Simulation summary

splitting of surface-bound N$_{2}$O into surface-bound N$_{2}$ and one oxygen adatom on rhodium (111) precovered with methylcyclopentadienyl at an areal density of 1.9 nm⁻², slab cell with a surface area of 1.57 nm²
functional: rev-vdW-DF2
remark: this method missed its lab check on clean surfaces' barriers
E$_{a}$ from the adsorbed reactant: 0.11 eV
reverse activation barrier from the separately adsorbed products: 2.41 eV
apparent activation energy relative to the gas-phase reactant: -0.72 eV